Al substituting for Ti at the Σ5 (210)[001] symmetric tilt grain boundary in rock-salt TiN, substituting on the most compressed Ti site, one solute atom per 0.80 nm²
functional: r²SCAN
remark: not checked against measurements
E_seg relative to a substitutional site in bulk TiN (negative if bound): -0.02 eV